DFT results

DFT-LDA gives ordered InAs0.75P0.25 (#215) a formation energy of -0.20 eV/atom.
DFT (PBEsol) predicts that a neutral H_i center in gaspéite (nickel(II) carbonate) (40-atom host supercell, chemical potentials taken from the elemental phases) has an energy of formation of 1.32 eV.
revPBE+D3(BJ) gives a Zn_In center in InBP2 (#115) (1 of 8 replaced) (remark: doubtful: it includes the strain energy of another functional's geometry) a substitution energy of -0.65 eV.
DFT-LDA predicts that the rhenium ruthenium boride ReRuB4 (#187) has a density of states within about 0.4 eV of the Fermi energy of 0.203 states/eV per atom.